1. monoclinic Zr$_{2}$N$_{2}$O [C2/m]: r²SCAN E$_{f}$ -2.41 eV per atom
2. orthorhombic Al$_{2}$In$_{3}$P$_{2}$As$_{3}$ [Imm2]: r²SCAN reciprocal of the direction-averaged inverse hole effective mass 0.205 mₑ